## non-crystalline InGaZnO$_{4}$ formed by cooling at 3 kelvin per picosecond, O atom (bonded to 1 In, 1 Ga and 1 Zn; 2.50 Å from the defect) at interstitial H (charge -1; as a hydroxyl; nearest metals Ga at 2.4 Å, In at 2.6 Å, Ga at 2.7 Å, Ga at 2.9 Å and Zn at 3.1 Å)
HSE06 on r2SCAN geometries results
remark: such values missed their lab check; a learned potential made the glass; metals trap two of the electrons, and in HSE06 such forms are almost never as stable as charge +1
¹⁷O quadrupolar coupling constant C_Q: -5.25 MHz